Calculated properties

Compound & Symmetry & System & Functional & Remark & Result \\
\hline
the reaction CH4* → CH3* + H* on Al/Co-terminated CoAl(110) precovered with 6.6 Al(CH3) per nm² & - & 0.91 nm² cell & harmonic transition-state theory on r2SCAN+rVV10//rev-vdW-DF2 & the same calculation in rev-vdW-DF2 missed its lab check on clean surfaces' barriers; the barrier may be too high, as the path starts above the reactants' lowest state; the slab's lower magnetic state isn't used & log₁₀ of the forward rate constant k$_{f}$ (s⁻¹) at 200 °C -0.1; log₁₀ of the forward rate constant k$_{f}$ (s⁻¹) at 300 °C 1.7; log₁₀ of the forward rate constant k$_{f}$ (s⁻¹) at 400 °C 3.0; common logarithm of the reaction probability per surface collision from the gas phase at 300 °C, layer blocking not included -10.0 \\
CH$_{3}$CH$_{2}$I(ads) → C$_{2}$H$_{5}$(ads) + I(ads) on Ru(0001) with 2.9 nm⁻² of preadsorbed trimethylenemethane & - & 1.02 nm² cell, tmm: trimethylenemethane & RPBE//rev-vdW-DF2 & not checked against measurements & ΔE of reaction with adsorbates at infinite separation 0.43 eV \\
baddeleyite (ZrO$_{2}$) & - & Ti$_{\mathrm{Zr}}$ defect, net magnetization 2 μB (q = +2), 1 μB (q = +1) & HISS + one-dimensional multiphonon theory with HSE06 coupling & the same atoms are lower as another defect; the host also self-traps holes; from an extrapolated curve; such values missed their lab check badly, and real capture can be far faster & hole trapping cross-section at 300 K, direct multiphonon mechanism, trap charge +1 before capture 6.8e-18 cm² \\
HfZrO$_{4}$ & Pc, #7 & F$_{\mathrm{O}}$-Ti$_{\mathrm{Hf}}$ pair, polar orthorhombic phase, Hf and Zr in alternate (001) planes, charge +2, spin 1/2, on the O site with 1 Hf and 2 Zr at a mean 2.11 Å, about C1 symmetry, nucleus: Ti with 6 O at 1.88 to 2.11 Å and 1 F at 2.44 Å, part of the defect, 2.1 Å from the atom with the most spin & HSE06 hybrid DFT & transition-metal guests' couplings missed their lab check; much of the isotropic part may be the PAW potential's error; the orbital term is left out, and may be large & ⁴⁷Ti principal hyperfine coupling constant (smallest in magnitude) 4.15 MHz; ⁴⁷Ti hyperfine matrix eigenvalue with the second-largest absolute value 4.51 MHz; largest-magnitude principal value of the ⁴⁷Ti hyperfine tensor 5.02 MHz; core-polarization (CP) term of the ⁴⁷Ti contact hyperfine interaction -2.15 MHz \\
the reaction RuCl4* → RuCl3* + Cl* on Al-terminated RuAl(100) precovered with 4.7 C2H5 per nm² & - & 1.07 nm² cell & r2SCAN+rVV10//rev-vdW-DF2 & the same calculation in rev-vdW-DF2 missed its lab check on clean surfaces' barriers; the barrier may be too high, as the path starts above the reactants' lowest state; the layer rearranges into a higher form than its reference, and a lower one may exist; may be bound too weakly, as this method favours another spin & transition-state energy relative to the gas-phase reactant -3.80 eV; transition-state destabilization relative to the clean surface, both energies referenced to the gas (positive = less stable) 2.67 eV \\
bond scission of adsorbed CCCHCHO that gives CCCHCO* and H* on iridium (100) & - & - & rev-vdW-DF2 & not checked against measurements & ΔE of reaction with adsorbates at infinite separation -0.24 eV \\
cubic CaF$_{2}$ & - & Ag$_{\mathrm{i}}$ defect, ground-state configuration along the migration path & DFT (PBEsol) & depends on the cell's size; not checked against measurements & principal value of the isotropic elastic dipole tensor, P, for q = +1 and E$_{F}$ = E$_{VBM}$ (positive = expansive) 9.1 eV \\
second intermediate in the aqueous oxidation of the Si-H bond of Si(SiH3)2(OH)-H (a cluster model of silicon) by peracetic acid with HF & - & 3 further explicit waters, etchant at 1 mol/L, its parts already together, multistep oxidation; at this point: adduct & B3LYP-D4/C-PCM & - & Si–H_LG distance (LG: leaving group) 1.478 angstrom \\
CH$_{3}$CCHC on the Al-terminated (10$\bar{1}$1) surface of Ni$_{2}$Al$_{3}$ & - & - & RPBE//rev-vdW-DF2 & the same calculation in rev-vdW-DF2 missed its lab check & formation energy ΔE$_{f}$ with respect to gaseous CH$_{4}$ and H$_{2}$ 4.56 eV \\
hydroxylated α-cristobalite SiO$_{2}$(101) (single silanols, 4.9 OH/nm²) & - & Si atom (in C4H12NO3Si; bonded to 2 H and N, and to O of the surface) of the adsorbed product of the step O-SiH2(NEt2)* + O3 → O-SiH2(NEtCHMe-OOOH)* (earlier: SiH2(NEt2)2 binds at O-H and loses NEt2 as HNEt2), at a coverage of 0.61/nm² & PBEsol ΔSCF on r2SCAN+rVV10 geometries & its lab check passed, but had no case like this; the product may have lower forms & Si 2p3/2 binding energy (referenced to the vacuum level of the adsorbate-free surface, calibrated to one measured line) 107.14 eV; Si 2p3/2 relative binding energy (substrate line set to zero) -1.27 eV \\
reaction Al(CH3CH(CH2)CH3)2(Me-amd)* → Al(CH3CH(CH2)CH3)(Me-amd)* + CH3CH(CH2)CH3* on Al/Cu-terminated θ-CuAl2(101) & - & Me-amd: N,N'-dimethylacetamidinate & RPBE//rev-vdW-DF2 & - & transition-state energy relative to the gas-phase reactant 0.64 eV \\
clean TiN(100) surface & - & one impact of a neutral 50 eV Ar atom, incidence along the surface normal, lateral distance 0.63 Å to an N at the top and 1.49 Å to a Ti 0.2 Å below the top, slab temperature 0 K, at peak projectile force & RPBE on r2SCAN geometries & not checked against measurements; one trajectory, not a mean & system potential energy measured from that of the unperturbed target and the free projectile 23.28 eV \\
amorphous Ga-Zn oxide (Ga:Zn = 1:2) & - & Zn atom (bonded to 4 O; 3.65 Å from the defect) at an O vacancy (charge 0; the missing O was bonded to 2 Ga and 2 Zn; nearest metals Ga at 1.5 Å, Zn at 1.5 Å, Ga at 1.9 Å, Zn at 2.9 Å and Ga at 3.5 Å) & LAK on r2SCAN geometries & such values missed their lab check; a learned potential made the glass & ⁶⁷Zn NQCC (C_Q) -24.7 MHz \\
amorphous Ga-Zn oxide (Ga:Zn = 1:1) & - & O atom (neighbours Ga at 1.82 Å (which has 4 O), Ga at 1.83 Å (4 O), Zn at 1.96 Å (4 O)), defect-free, quenched sample 3, 1 eV broadening, energy scale calibrated to ZnO's measured peak & LAK with a full core hole on r2SCAN geometries & not checked against measurements; a learned potential made the glass & oxygen K-edge photoabsorption cross section at peak 1 of 2 1.23 Mb; O K-edge XAS peak cross-section (peak 2 of 2) 0.95 Mb \\
interstitial H in amorphous In-Ti oxide (In:Ti = 5:1) & - & - & HSE06 (relaxed in HSE06) & a learned potential made the glass; probably too shallow; leaves out levels buried in the valence band & standard deviation over sites of the occupied Kohn-Sham level of H, charge -1 0.17 eV \\
solid In(C9H19N)(C3HF6O)3 (C9H19N has SMILES CC1(C)CCCC(C)(C)N1, C3HF6O has SMILES [O-]C(C(F)(F)F)C(F)(F)F) & - & 4 formula units per primitive cell of the P21/c molecular crystal & r2SCAN-D4//rev-vdW-DF2 & the same calculation in rev-vdW-DF2 missed its lab check on differences between like compounds; melting and decomposition are ignored; this method overstates metal-organics' vapor pressures, on average over tenfold; a very soft mode may overstate the entropy and pressure & log10(p$_{vap}$/Pa) at 75 °C 0.7 \\
fluorinated monoclinic HfO$_{2}$($\bar{1}$11) surface (18.3 F/nm²) & - & surface Hf atom (bonded to 3 O, 4 F and H; 2.2 Å below the adsorbate-free surface's top heavy atom) beside intact adsorbed SiH3(NiPr2), at a coverage of 0.76/nm² & r2SCAN on r2SCAN+rVV10 geometries & the surface is metastable, as it has a lower form; a bond of the surface opens & initial-state Bader charge of Hf (no core hole) 2.67 e \\
zinc-blende AlP & - & O$_{\mathrm{P}}$ defect, charge state -1, O relaxed off-center & HSE06 (partly with r2SCAN force constants) + T-matrix & not checked against measurements; the defect's scattering is probably a little low; a charged defect's resonance can depend on the cell's size & lowest resonant phonon-scattering frequency, sharp or broad, from the scattering phase shifts 6.4 THz \\
HfSiO4 & I41/amd & P on Si's site next to Y on Hf's site, charge 0, C2v symmetry & PBEsol at r2SCAN's lattice & - & mean P–O distance (defect P to 4 O neighbours) 1.547 angstrom \\
the reaction Si3H8* → SiH3SiH2* + SiH3* on Ru/Si-terminated CsCl-type RuSi(110) precovered with 6.2 CO per nm² & - & 0.97 nm² cell & optB88-vdW//rev-vdW-DF2 & the same calculation in rev-vdW-DF2 missed its lab check on clean surfaces' barriers; it may split as it lands; the barrier may be too high, as the path starts above the reactants' lowest state; the saddle has no imaginary mode on a rigid slab; the surface itself rearranges & barrier height from the adsorbed reactant to the transition state 0.99 eV \\
polar orthorhombic (Pca21) HfO$_{2}$ with Y on 3.12% of the cation sites and H on 1.56% of the anion sites & - & fully relaxed, one Hf$_{31}$YO$_{63}$H SQS, uniform shift-across (SA) switching path through Pbcm, O passing through the cation planes & DFT-LDA & the same calculation in r2SCAN+rVV10 missed its lab check; real films switch at far lower fields & intrinsic coercive field from the maximum slope of the switching path, forward 17.9 MV/cm; E$_{c}$,int from the path's maximum slope, backward direction 17.9 MV/cm \\
tetragonal (P42/nmc) HfO$_{2}$ with S on 3.12% of the anion sites & - & Hf$_{32}$O$_{62}$S$_{2}$ supercell, zero stress & DFT-LDA & the same calculation in r2SCAN+rVV10 missed its lab check; the tetragonal cell is distorted, and is tetragonal only on average & ε$_{r}$^S (static, mean) 28.2; lowest principal clamped static permittivity ε^S 23.7; second-largest principal static permittivity at constant strain 28.7; largest principal static dielectric constant at fixed strain 32.3 \\
bare Cu(111) slab & - & C atom (bonded to 3 H and C; one of 4 alike) of intact adsorbed Zr(NEtMe)4, at a coverage of 0.67/nm² & r2SCAN+rVV10 & - & length of the C–H bond 1.09 angstrom; C-C bond distance 1.53 angstrom; height above the topmost non-hydrogen atom of the adsorbate-free surface 6.8 angstrom \\
step RhF$_{6}$* + Zn* → RhF$_{5}$* + ZnF* on Rh(111) with a preadsorbed Zn coverage of 15.9 nm⁻² & - & 1.01 nm² surface supercell & rev-vdW-DF2 & this method missed its lab check on clean surfaces' barriers; it may split as it lands; the barrier may be too low, as DFT didn't follow the whole path; a lower minimum lies just before the saddle; DFT didn't follow the whole path; the top lies below the separated reactants or products & reaction barrier referenced to the separately adsorbed reactants -0.22 eV \\
reaction TiCpCl3(g) + 7/2 SiH2Cl2(g) → TiSi2(s) + 3/2 SiCl2(g) + 5/2 C2H2(g) + 7 HCl(g) & - & - & RPBE//rev-vdW-DF2 & this method missed its lab check, putting depositions too far uphill & reaction energy (electronic) 12.54 eV; free energy of reaction, ΔG$_{r}$, at 200 °C and a partial pressure of 1 bar for each gas 7.70 eV; free energy of reaction, ΔG$_{r}$, at 300 °C and a partial pressure of 1 bar for each gas 6.79 eV; free energy of reaction, ΔG$_{r}$, at 400 °C and a partial pressure of 1 bar for each gas 5.87 eV \\
clean In$_{0.5}$Ga$_{0.5}$As(110) with adsorbed N$_{2}$H$_{4}$ & - & molecularly adsorbed at 0.69 per nm² & rev-vdW-DF2//r2SCAN+rVV10 & the same calculation in r2SCAN+rVV10 missed its lab check; the alloy is an ordered stand-in & adsorption energy, negative when adsorption is favourable -1.21 eV \\
zinc-blende InP & F$\bar{4}$3m, #216 & Ni$_{\mathrm{i}}$ defect, charge state +1, 1 unpaired electron, free-carrier scattering neglected & HSE06 (partly with r2SCAN force constants) + T-matrix and Boltzmann transport & the same calculation in r2SCAN missed its lab check on dopants that give free carriers; the defect's scattering is probably a little low; leaves out scattering by the defect's spin or reorientation; from a small supercell, whose images affect the defect strongly & critical defect concentration for a 10% drop in κ$_{L}$ at 300 K 1.9e+18 per cm³; critical defect concentration for a 50% drop in κ$_{L}$ at 300 K 3.9e+19 per cm³ \\
cubic In$_{2}$O$_{3}$ & - & Mo$_{\mathrm{In}}$-N$_{\mathrm{O}}$ pair, charge +1, spin 1/2, on the In site with 6 O at a mean 2.19 Å, about C1 symmetry, nucleus: In with 5 O at 2.16 to 2.19 Å and 1 N at 2.40 Å, 3.31 Å from the atom with the most spin & r2SCAN on HSE06 geometries & the isotropic part lacks core polarization & ¹¹⁵In isotropic hyperfine constant 60.0 MHz; axial hyperfine parameter b for indium-115 (with A∥ = a + 2b) -0.71 MHz \\
Zr(NEtMe)4 adsorbed on hydroxylated rutile SnO2(110), with 4.7 terminal OH and 4.7 bridging OH per nm² & - & molecularly adsorbed at 0.58 per nm² & r2SCAN+rVV10 & not checked against measurements; the gap nearly closes, so it's sensitive to the cell and method; depends on the slab's thickness; at best metastable, as a reacted form is lower in r2SCAN+rVV10 & adsorption energy, negative when adsorption is favourable -1.10 eV \\
zinc-blende GeSi & - & Ir$_{\mathrm{Ge}}$ defect, ordered approximant, 1×10²⁶ neutral defects/m³, unpaired electrons per defect: 1 & r2SCAN + T-matrix and Boltzmann transport & this method missed its lab check; leaves out scattering by the defect's spin or reorientation; the real, disordered material conducts heat much less well & lattice thermal conductivity at 300 K with defect scattering from the mass difference only 47.0 W/m-K; LTC at 300 K with the defect modelled solely by changes in interatomic force constants 39.5 W/m-K \\
N substituting for O near the SiO$_{2}$/Al$_{0.25}$Ga$_{0.75}$N interfaces on both polar faces & - & Al$_{0.25}$Ga$_{0.75}$N(0001) metal face/a-SiO$_{2}$ interface 1, 1.3 Å into the SiO$_{2}$, mixed site with 1 Ga and 2 Si bonds & HSE06 hybrid DFT & one site in one model & integrated spin density in charge state -1 0.00 μB; distance from the N atom to its nearest bonded neighbor, Si, in the -1 charge state 1.724 angstrom; intrinsic atomic orbital (IAO) partial charge of N in charge state -1 -1.07 e \\
amorphous In-Ga-Zn oxide (In:Ga:Zn = 1:4:1) & - & Zn atom (bonded to 3 O; to 4 O without the defect; 1.80 Å from the defect) at an O vacancy (charge 0; the missing O was bonded to 1 In, 2 Ga and 1 Zn; nearest metals Ga at 1.5 Å, Zn at 1.8 Å, In at 2.3 Å, Ga at 2.8 Å and Zn at 3.1 Å) & r2SCAN meta-GGA & such values missed their lab check; a learned potential made the glass & ⁶⁷Zn NQCC (C_Q) -11.5 MHz; asymmetry η$_{Q}$ of the quadrupole coupling tensor 0.16 \\